DFT results

| Crystal | Space group | System | experiment | Method | Remark | Result |
|---|---|---|---|---|---|---|
| Hf2RuAu6 | #12 | - | - | BLYP | - | density of states within about 0.2 eV of the Fermi level 0.367 states/eV per atom |
| Cu3Au-type VPt3 | - | Ta_Pt center, 1 in 24 | - | HSE06 | - | substitution energy -0.60 eV |
| Ta4WSe10 | #8 | nanosheet, 1 layer | - | r2SCAN+SOC | - | work function 5.40 eV |
| Pd3In | #221 | Pb_Pd center, 1 in 24 | - | PBEsol | - | density of states within about 0.4 eV of the Fermi level 0.547 states/eV per atom |
| LaAl2Si2 | #164 | - | - | HSE12+SOC | - | density of states within about 0.4 eV of the Fermi level 0.267 states/eV per atom |
| Hf2Si | #140 | Pb_Si center, 1 in 8 | - | HSEsol | - | density of states within about 0.4 eV of the Fermi level 0.300 states/eV per atom |
| RuIrNi2Al4 | #166 | Pt_Ir center, 1 in 4 | - | r2SCAN+SOC | - | substitution energy -0.03 eV |
| Fe3Al2Si3 | #2 | Hg_Al center (15-fold site), 1 in 8 | - | HSE06 | doubtful: it includes the strain energy of another functional's geometry | substitution energy 2.86 eV |
| WNb6 | #12 | - | - | PBEsol | - | calculated band gap 0.00 eV |
| Ga2AlAsTe3 | #8 | - | - | HSE06 | - | calculated band gap 0.77 eV |
| Zr3CAs(110) surface | #63 | 13.3 Å film | - | r2SCAN+rVV10 | - | work function 3.53 eV |
| Cs2PbBrI3 | Immm | - | - | PBEsol | - | hole mass (harmonic mean over directions) 0.247 m_e |
| Ti3Pt4Si4 | #71 | - | - | SCAN+rVV10 | - | density of states within about 0.4 eV of the Fermi level 0.429 states/eV per atom |
| La2Zn2SiGe | #20 | - | - | WC | - | density of states within about 0.4 eV of the Fermi level 0.543 states/eV per atom |
| Ga2GeO5 | Pnnm | - | - | LDA | doubtful: it includes the strain energy of another functional's geometry | formation energy -2.02 eV/atom |
| TiTa2Mo6 | #162 | Ag_Mo center, 1 in 18 | - | r²SCAN | - | substitution energy 2.29 eV |
| Ta2W9Mo | #139 | neutral Vac_Ta center, 24-atom cell | - | r²SCAN | - | mean outward shift of the defect site's first shell of neighbours -0.043 Å; largest shift of a host atom 0.044 Å |
| Au4CuInSn6 | #146 | neutral Vac_Sn center (site 1 of 2), 24-atom cell, from the pure elements | - | PET-OMat-S (machine-learned potential) | - | formation energy 0.17 eV |
| MnFeCoPd | P4mm | neutral Fe-on-Mn antisite, 32-atom cell | - | r²SCAN | - | density of states within about 0.4 eV of the Fermi level 0.656 states/eV per atom; spin polarisation near the Fermi level -50.66 %; net spin moment of the cell 66.98 μB; largest spin moment on one atom 3.565 μB |
| InSnSb | #216 | - | - | HSE06 | - | calculated band gap 0.00 eV |
| Ba3HfFe2O9 | P-3m1 | neutral O interstitial, 30-atom cell | - | r²SCAN | - | calculated gap between filled and empty levels 0.000 eV |
| 1T-SiTe2 | - | Mn_Si center, 1 in 9 | - | LDA | doubtful: it includes the strain energy of another functional's geometry | substitution energy -0.23 eV |
| VAlO3(100) surface | #11 | 9.8 Å film | - | PET-OMat-S+D3(BJ) (machine-learned potential) | not the ground state | surface energy 1.78 J/m2 |
| B1 KBr | - | - | band gap 7.3 eV (300 K) | HSE06 | - | calculated widest gap near the Fermi level 5.530 eV; calculated gap between filled and empty levels 5.530 eV |
| Ti2CrMoC4 | #2 | - | - | HSE06 | - | density of states within about 0.4 eV of the Fermi level 0.172 states/eV per atom; largest spin moment on one atom 2.304 μB |
| IrPTe(010) surface | #29 | 12.1 Å film | - | r²SCAN | - | surface energy 0.83 J/m2 |
| W2Ru5Co | #38 | neutral Vac_W center (site 1 of 2), 32-atom cell | - | r²SCAN | - | mean outward shift of the defect site's first shell of neighbours -0.034 Å; largest shift of a host atom 0.092 Å |
| K2NiF4-type Ca2SiO4 | - | W_Si center, 1 in 5 | - | PBEsol+U | - | net spin moment of the cell 2 μB; largest spin moment on one atom 1.249 μB |
| LaSbO4 | #15 | Bi_La center, 1 in 8 | - | LDA | - | substitution energy 6.42 eV |
| BaAl2Te4(100) surface | #125 | 4.2 Å film | - | r2SCAN+D3(BJ) | doubtful: it includes the strain energy of another functional's geometry | surface energy 0.31 J/m2 |
| MoCS | Cmc21 | (010) surface, 15.1 Å film | - | LDA | - | work function 5.10 eV |
| RaCdSbF | P4/nmm | - | - | HSE06 | - | calculated widest gap near the Fermi level 0.714 eV; calculated gap between filled and empty levels 0.714 eV |